DFT results

orthorhombic Mn2Pd3Pt in Cmmm was studied in r²SCAN, where its unscreened Drude plasma energy equals 4.61 eV, its minimum unscreened ħω_p over polarizations equals 3.87 eV, its total solar absorptance of an opaque surface equals 38 %, its daylight transmission at 10 nm thickness equals 16 %, its width of the energy range where the principal components of Re ε differ in sign equals 0.00 eV and its avg. Im ε_inter for λ from 800 to 2500 nm equals 35.
Cr2Ru5Ir in Amm2 was studied in r²SCAN, where its number of 3d electrons per chromium atom in filled states equals 4.9, its centroid of the occupied Cr 3d PDOS (EF = 0) equals -2.28 eV, its number of 4d electrons per ruthenium atom in filled states equals 7.2, its centroid of the occupied Ru 4d PDOS (EF = 0) equals -3.04 eV, its number of 5d electrons per iridium atom in filled states equals 7.8 and its centroid of the occupied Ir 5d PDOS (EF = 0) equals -3.75 eV.